Calculated properties

AlMn$_{2}$W(110) surface [Fm$\bar{3}$m] (slab thickness = 8.3 Å) was studied in PBEsol, where its net magnetic moment equals 0.49 μB per atom.